First-principles data

thermal ALD growth of Rh on the Rh(111) surface by alternating pulses of (η5-C5H4Et)Rh(CO)2 and HCOOH, doses: 10 Pa for 2 s then 100 Pa for 10 s, with 5 s purges
functional: a mean-field microkinetic model on rev-vdW-DF2 (worse than guessing on published processes)
remark: this model missed its lab check; the model has no sink for the precursor's carbon, so any that stays limits growth; no growth of Rh, with solid C favoured; that may be false, as this functional puts deposition too far uphill; not yet steady
net Rh gain per ALD cycle at a substrate temperature of 200 °C: 0.0052 atoms/nm²

gas-phase formation of TiHF3 and BH2F from TiF4 and BH3 via ligand exchange
functional: collision-limit rate theory on PW6B95-D3(BJ)//ωB97X-D3(BJ)
remark: not checked against measurements; no saddle was found, and the real rate may be far lower
log10 of the upper-bound bimolecular rate constant in cm³/(molecule·s) at 100 °C (high-pressure limit): -13.8
log10 of the upper-bound bimolecular rate constant in cm³/(molecule·s) at 200 °C (high-pressure limit): -12.6
log10 of the upper-bound bimolecular rate constant in cm³/(molecule·s) at 300 °C (high-pressure limit): -11.7
log10 of the upper-bound bimolecular rate constant in cm³/(molecule·s) at 400 °C (high-pressure limit): -11.1

Si0.5Ge0.5(100) 2×1 with a single H bonded to each dimer atom, etch step F2(g) → F (on a further Si) + F (on its neighbour Ge and the site's own Ge), with the surface's Ge-Ge (the named bond) parted (the first reaction of F2 near the Ge-Ge back bond of (*Ge)2(*SiH)GeH), 1.22 nm² slab cell
functional: r2SCAN+rVV10
remark: one random arrangement of the alloy
difference in zero-point vibrational energy between the product and the separated reactants: 0.05 eV

ZnInGaO4 (No. 160), Se on the O site, at the 3a Wyckoff position, nearest neighbours 1 Ga + 3 Zn, d_avg = 1.98 Å, Δμi = 0 for all exchanged species, referenced to the pure elements
functional: r2SCAN with HSE06 band edges
remark: a lower state may be missing; not checked against measurements
defect formation energy at mid-gap: 3.59 eV
favored charge state for the Fermi level at the gap center: 0.00 e

gaseous ZrFCl2, name: dichlorofluorozirconium
functional: ωB97M-V//ωB97X-D3(BJ)
remark: a ground state's spin is unsure
Zr 4d component of the MO hosting the attached electron after geometry relaxation of the anion: 58 %
Zr 5s component of the MO hosting the attached electron after geometry relaxation of the anion: 38 %
RMS orbital radius of the additional electron in the relaxed negative ion: 1.9 angstrom

the reaction WOF4(g) + 5 SiH4(g) → WSi2(s) + 2 SiF2(g) + SiO(g) + 10 H2(g)
functional: r2SCAN+rVV10//rev-vdW-DF2
remark: this method missed its lab check, putting depositions too far uphill
electronic reaction energy ΔEr: 0.77 eV
free energy of reaction, ΔGr, at 200 °C and a partial pressure of 1 bar for each gas: -3.60 eV
free energy of reaction, ΔGr, at 300 °C and a partial pressure of 1 bar for each gas: -4.42 eV
free energy of reaction, ΔGr, at 400 °C and a partial pressure of 1 bar for each gas: -5.27 eV

MgCl2(10-14), reaction Mg(THF)2* + 2 Cl* → Mg vacancy + MgCl2(THF)2(g) at a top Mg atom (originally bonded to 5 Cl), 1.56 nm² cell
functional: ωB97M-V//r2SCAN+rVV10
remark: not checked against measurements; a state may be metastable
energy to desorb the etch product: 2.64 eV

α-quartz SiO2 (P3221), Y on Si's site, charge 0, spin 1/2, about C1 symmetry, nucleus: O with 1 Si at 1.58 Å and 1 Y at 2.07 Å, 2.83 Å from the atom with the most spin
functional: PBEsol on HSE06 geometries
isotropic hyperfine interaction with the oxygen-17 nucleus: -11.3 MHz
anisotropic ¹⁷O hyperfine coupling constant b (A∥ = a + 2b): -14.3 MHz
oxygen-17 quadrupole coupling constant (QCC): -1.95 MHz
atomic spin population (Voronoi partitioning): 0.093 electrons

hydroxylated hexagonal La2O3(0001), with 10.0 OH per nm², reaction O-H* + SiMe3(NMe2) → O-SiMe3* + HNMe2 (first ligand exchange), 1.20 nm² cell
functional: HSE06-D3(BJ)//r2SCAN+rVV10
remark: not checked against measurements
adsorption energy before reaction, E(adsorbed) − E(separated): -0.97 eV
E(separated products) − E(separated reactants): -1.31 eV
energy of reaction from isolated reactants to adsorbed products, before any product desorbs: -2.04 eV
ΔE_des of the gaseous product: 0.73 eV

cubic BAs (No. 216), F in an interstitial position
functional: r2SCAN
remark: the spin is unsure; a lower state may be missing
unpaired-electron count n_unp at a net charge of +1: 0.0
unpaired-electron count n_unp at a net charge of 0: 1
unpaired-electron count n_unp at a net charge of -1: 0.0
F local moment for q = 0 (PAW sphere): 0.04 Bohr magnetons

bare Mo(110) surface, reaction MoOCl4 → MoOCl3* + Cl* at a full inhibitor layer of bis(dimethylamino)dimethylsilane (bound by SiMe2(NMe2)2 → SiC6H17N2* + ½ H2; 2.0 per nm²), in-plane cell area 1.54 nm²
functional: optB88-vdW//r2SCAN+rVV10
remark: not checked against measurements; a product has no bond to the surface, and might desorb; the inhibitors move aside, over an unknown barrier
ΔE_rxn (separated reactants → adsorbed products): -3.11 eV

β-Si3N4(0001) surface with 6.0 NH2 and 6.0 NH groups per nm², C atom (bonded to 2 H, C and Al; one of 3 alike) of intact adsorbed AlEt3, θ = 0.67 nm⁻²
functional: r2SCAN on r2SCAN+rVV10 geometries
ground-state QTAIM charge of C: -0.60 e
net Bader charge of the core-ionized carbon atom, core-hole charge included: -1.27 e
screening electrons gained by the adsorbate with the core hole (Bader count, which overstates charge transfer): 0.07
CLS_max − CLS_min for C 1s over like atoms (initial state): 0.12 eV